Calculated properties

Calculations on Hf5NbIn2 (100) (I4/mmm) (8.7-Å-thick slab) with DFT-r2SCAN yield a surface energy of 1.70 J/m2. With DFT-PBEsol, we obtain for Ca4Pd2Au (10-11) (R-3m) (12.7-Å-thick slab) a surface energy of 0.81 J/m2. With PET-OMat-S (machine-learned potential), we obtain for CoGa3 (100) (P42/mnm) (15.5-Å-thick slab) a surface energy of 1.39 J/m2. With MACE-MPA-0 (machine-learned potential), we obtain for Pd4Au3 (010) (Immm) (5.9-Å-thick slab) a surface energy of 1.35 J/m2. With DFT-r2SCAN, we obtain for the (100) surface of Cs2N3Br (P4/mbm) (9.4 Å film) a surface energy of 0.18 J/m2. With MACE-MPA-0 (machine-learned potential), we obtain for the (010) surface of NbW3Mo (Fmm2) (6.7 Å film) a surface energy of 2.96 J/m2. With DFT (LDA), we obtain for the (100) surface of VMo4 (C2/m) (18.9 Å film) (remark: doubtful: it includes the strain energy of another functional's geometry) a surface energy of 3.27 J/m2. With r2SCAN+rVV10, we obtain for the (100) surface of Zr4NiGa (I422) (10.0 Å film) a surface energy of 2.20 J/m2.